Compound & Symmetry & Functional & Remark & Result \\
\hline
antiperovskite BiSr3N & - & a search for surface states (r2SCAN+rVV10) & may differ on a face or cut of like energy; a narrow gap among heavy atoms, without spin-orbit coupling & calculated intrusion of empty surface bands into the bulk gap 0.36 eV; calculated extent of occupied surface states into the band gap 0.00 eV; calculated energy range of the band gap covered by surface states 0.36 eV \\
ordered In2Se0.5S2.5 & Pmmn & a search for surface states (r2SCAN+rVV10) & may differ on a face or cut of like energy; a learned potential puts a cut that couldn't be used 0.05 J/m² lower; the crystal distorts in a learned potential & calculated intrusion of empty surface bands into the bulk gap 0.00 eV; calculated extent of occupied surface states into the band gap 0.00 eV; calculated energy range of the band gap covered by surface states 0.00 eV \\
Ga7AlSb8 & F-43m & a search for surface states (r2SCAN+rVV10) & - & calculated intrusion of empty surface bands into the bulk gap 0.00 eV; calculated extent of occupied surface states into the band gap 0.00 eV; calculated energy range of the band gap covered by surface states 0.00 eV \\
GaAgSi3H2Cl3 & P-1 & a search for surface states (r2SCAN) & - & calculated intrusion of empty surface bands into the bulk gap 0.00 eV; calculated extent of occupied surface states into the band gap 0.00 eV; calculated energy range of the band gap covered by surface states 0.00 eV \\
AlInO3 & P63/mmc & a search for surface states (r2SCAN) & - & calculated intrusion of empty surface bands into the bulk gap 0.57 eV; calculated extent of occupied surface states into the band gap 0.64 eV; calculated energy range of the band gap covered by surface states 1.21 eV \\
Ca2SrO3 & P-3m1 & a search for surface states (r2SCAN) & - & calculated intrusion of empty surface bands into the bulk gap 0.55 eV; calculated extent of occupied surface states into the band gap 0.15 eV; calculated energy range of the band gap covered by surface states 0.70 eV \\
Dy2CaSe4 & P2/m & a search for surface states (r2SCAN+rVV10) & 4f levels left out & calculated intrusion of empty surface bands into the bulk gap 0.00 eV; calculated extent of occupied surface states into the band gap 0.00 eV; calculated energy range of the band gap covered by surface states 0.00 eV \\
In7Te10 & R32 & a search for surface states (r2SCAN+rVV10) & may differ on a face or cut of like energy; a learned potential puts a cut that couldn't be used 0.11 J/m² lower & calculated intrusion of empty surface bands into the bulk gap 0.10 eV; calculated extent of occupied surface states into the band gap 0.04 eV; calculated energy range of the band gap covered by surface states 0.14 eV \\
AlIn2P3 & Cc & a search for surface states (r2SCAN) & may differ on a face or cut of like energy & calculated intrusion of empty surface bands into the bulk gap 0.29 eV; calculated extent of occupied surface states into the band gap 0.00 eV; calculated energy range of the band gap covered by surface states 0.29 eV \\
Ag4HgGe2S7 & Cc & a search for surface states (r2SCAN) & a learned potential puts a cut that couldn't be used 0.13 J/m² lower & calculated intrusion of empty surface bands into the bulk gap 0.00 eV \\
Cu2Ga2W3MoO16 & Pc & a search for surface states (r2SCAN) & may differ on a face or cut of like energy & calculated intrusion of empty surface bands into the bulk gap 0.00 eV; calculated extent of occupied surface states into the band gap 0.00 eV; calculated energy range of the band gap covered by surface states 0.00 eV \\
Ba2(SO4)2·H2O & P31 & a search for surface states (r2SCAN) & may differ on a face or cut of like energy & calculated intrusion of empty surface bands into the bulk gap 0.17 eV; calculated extent of occupied surface states into the band gap 0.35 eV; calculated energy range of the band gap covered by surface states 0.52 eV \\
Mg2CaTe3 & Pnnm & a search for surface states (r2SCAN+rVV10) & - & calculated intrusion of empty surface bands into the bulk gap 0.07 eV; calculated extent of occupied surface states into the band gap 0.34 eV; calculated energy range of the band gap covered by surface states 0.40 eV \\
ordered In0.5Al0.5P & Pmc21 & a search for surface states (r2SCAN) & may differ on a face or cut of like energy & calculated intrusion of empty surface bands into the bulk gap 0.10 eV; calculated extent of occupied surface states into the band gap 0.00 eV; calculated energy range of the band gap covered by surface states 0.10 eV \\
SnTe3O8 & Ia-3 & a search for surface states (r2SCAN) & - & calculated intrusion of empty surface bands into the bulk gap 0.15 eV; calculated extent of occupied surface states into the band gap 0.42 eV; calculated energy range of the band gap covered by surface states 0.57 eV \\
ordered MgBe3Te1.5Se2.5 & P1 & a search for surface states (r2SCAN+rVV10) & may differ on a face or cut of like energy & calculated intrusion of empty surface bands into the bulk gap 0.12 eV; calculated extent of occupied surface states into the band gap 0.00 eV; calculated energy range of the band gap covered by surface states 0.12 eV \\